{"compound": "AlInSiS", "space_group": "Cc", "method": "LDA", "remark": "doubtful: it includes the strain energy of another functional's geometry", "formation energy referenced to the I-42d phases of Al2SiS and In2SiS [meV per atom]": -9.242}